Calculated properties

Within PBE, ordered Sn₀.₁₂₅Ge₀.₆₂₅Si₀.₂₅ (R3m) is found to have a unit-cell parameter a of 4.092 Å, a unit-cell parameter c of 40.28 Å, a volumetric mass density of 4.588 g cm⁻³, an average nearest-neighbor distance of 2.484 Å, a shortest Sn nearest-neighbour distance of 2.586 Å and a distance from tin to the furthest atom in its first coordination sphere of 2.620 Å.